Simulation summary

SiC₃O₈ (#5); r2SCAN (remark: doubtful: the cell and its end members may not have kept one structure); E_mix (ref. SiO₂ and CO₂, both P1): 22.77 meV per atom